Computed values

* clean Pd(111) surface after uptake of 15.3 H atoms/nm², removal of one surface atom as Pd(g), surface unit cell of 0.79 nm²: r2SCAN+rVV10 (remark: not checked against measurements; an upper bound; its electronic state is in doubt; r2SCAN+rVV10's magnetism here may be an artefact) energy required for removal at the least strongly held site found, any ligands being taken from the surface 5.72 eV
* m-HfO2 (-301) twin boundary: GGA-PBEsol (remark: not checked against measurements; a lower structure may exist) GB energy 1.666 J/m²